LiBiPb2O6 (P4/mmm) by SevenNet-0 (machine-learned potential) → energy of formation -0.83 eV per atom